Simulation summary

Sc3Hf2Sb3 in P63/mcm, Bi substituting for Sb, 1 in 12 / PET-OMat-S (machine-learned potential) / energy of substitution 0.9 eV
ScMnCo2C in P2/m, Ga substituting for Co, 1 in 12 / PET-OMat-S (machine-learned potential) / energy of substitution 1.3 eV
VWRhPt in #47, Ni incorporated on the Pt sublattice (Ni(Pt)), 1 in 8 / r2SCAN / energy of substitution 1.0 eV
CaZr2TeO8 in #65, P incorporated on the O sublattice (P(O)) (next to 1 Ca, 1 Te and 1 Zr), 1 in 16 / HSE06 / energy of substitution 5.6 eV
In3Ga3AlSb7 in #8, Sn incorporated on the In sublattice (Sn(In)) (site 2 of 3), 1 in 9 / HSE06 (remark: doubtful) / energy of substitution 1.2 eV
Rb2B2Se7 in #2, C incorporated on the B sublattice (C(B)), 1 in 8 / MACE-MPA-0 (machine-learned potential) / energy of substitution 2.7 eV
CaLa2Ni4Ga2 in #12, Co incorporated on the Ni sublattice (Co(Ni)) (4-fold site), 1 in 12 / PBEsol / energy of substitution 0.6 eV
Ag3Sn in Pm-3m, Au substituting for Ag, 1 in 24 / r²SCAN+rVV10 / energy of substitution -0.2 eV
L12 Fe3Ge, Ag incorporated on the Fe sublattice (Ag(Fe)), 1 in 24 / PBEsol / energy of substitution 1.5 eV
NiV2Se6 in C2/m, Sn substituting for V, 1 in 6 / PET-MAD-S 1.6 (machine-learned potential) (remark: doubtful: it includes the strain energy of another functional's geometry) / energy of substitution 3.0 eV
orthorhombic LaScO3 in #62, Cd incorporated on the Sc sublattice (Cd(Sc)), 1 in 8 / r²SCAN+rVV10 (remark: doubtful: it includes the strain energy of another functional's geometry) / energy of substitution 8.6 eV
As2S5 in Fdd2, Se substituting for S (next to 2 As), 1 in 30 / HSE06 / energy of substitution 0.0 eV
Pb3S2Se in #123, Al incorporated on the Pb sublattice (Al(Pb)) (next to 5 S and 1 Se), 1 in 12 / LDA (remark: doubtful: it includes the strain energy of another functional's geometry) / energy of substitution -0.3 eV
Cr3Ge in Pm-3n, Co substituting for Ge, 1 in 8 / OFR2 (remark: doubtful: it includes the strain energy of another functional's geometry) / energy of substitution 0.8 eV
Ti3Nb13 in Amm2, Sc substituting for Nb (site 3 of 7), 1 in 26 / HSE06 (remark: doubtful: the cells may differ in a second way, such as a distortion that only some of them made, so their differences needn't come from the stated change) / energy of substitution 0.5 eV
PdNb2S6 in C2/m, N substituting for S (site 1 of 3), 1 in 18 / mBEEF (remark: doubtful: it includes the strain energy of another functional's geometry) / energy of substitution 2.1 eV